DFT results

PBEsol on HSE06 geometries run on slab of Al0.25Ga0.75N with Si3N4-covered polar faces, N vacancy (charge -1; 1.2 Å into the amorphous Si3N4 from the interface at the metal face (0001) of Al0.25Ga0.75N; nearest its centre are Si at 1.1 Å, Ga at 1.8 Å and Si at 1.9 Å) in a stack (remark: atoms' shifts narrowly missed their lab check; one small model of the interface) finished: initial-state N 1s core-electron binding energy shift (ΔCEBE) induced by the defect on one atom lying 2.9 Å from its centre, the higher in value of 2 classes at that radius = -0.19 eV, defect-induced N 1s BE shift without final-state effects (one atom 3.0 Å from the defect center, lower signed value of the 2 site types there) = -0.51 eV, initial-state N 1s core-electron binding energy shift (ΔCEBE) induced by the defect on one atom lying 3.0 Å from its centre, the higher in value of 2 classes at that radius = -0.16 eV, defect-induced initial-state N 1s CLS of a single atom at 3.1 Å from the centre of the defect = -0.25 eV, defect-induced initial-state N 1s CLS of a single atom at 3.2 Å from the centre of the defect = -0.40 eV, defect-induced initial-state Si 2p CLS of a single atom at 3.3 Å from the centre of the defect = -0.23 eV